compound & space group & case & functional & remark & result \\
\hline
θ-Al$_{2}$O$_{3}$ & C2/m & $\mathrm{V_{O}}$-$\mathrm{Hf_{Al}}$ pair, global-minimum configuration found for each charge state & HSE & not checked against measurements & lowest principal value of the elastic dipole (positive if it expands the crystal) (charge -1, Fermi level at the valence band top) 4.9 eV; middle principal value of the elastic dipole (positive if it expands the crystal) (charge -1, Fermi level at the valence band top) 6.7 eV; highest principal value of the elastic dipole (positive if it expands the crystal) (charge -1, Fermi level at the valence band top) 20.9 eV \\
4H-SiC & P6$_{3}$mc & $\mathrm{N_{C}}$-$\mathrm{As_{Si}}$ pair, global-minimum configuration found for each charge state & r²SCAN & not checked against measurements & lowest principal value of the elastic dipole (positive if it expands the crystal) (charge +1, Fermi level at the valence band top) -2.8 eV; middle principal value of the elastic dipole (positive if it expands the crystal) (charge +1, Fermi level at the valence band top) 2.2 eV; highest principal value of the elastic dipole (positive if it expands the crystal) (charge +1, Fermi level at the valence band top) 14.6 eV \\